Calculated properties

| Crystal | Symmetry | Case | Method | Result |
|---|---|---|---|---|
| RbO$_{4}$Cl | F$\bar{4}$3m | - | GW (G0W0 from PBE) | theoretical smallest direct gap 8.431 eV |
| GaAlNP | P3m1 | uniaxially strained by -1.2% along [11$\bar{2}$0] | GGA-PBE | energy relative to the unstrained cell 0.916 meV/atom; uniaxial stress, positive in tension -1.342 GPa |
| GaAl$_{2}$Sb$_{3}$ | P3m1 | (10$\bar{1}$0) in-plane biaxial strain of +2.4%, no out-of-plane cell relaxation | PET-OMAD-S+D3(BJ) (machine-learned potential) | lowest optical phonon at the zone centre (negative if imaginary) 44.62 cm⁻¹ |
| Ba$_{2}$ZrPbO$_{6}$ | Fm$\bar{3}$m | - | GGA-PBE | bulk modulus 126 GPa |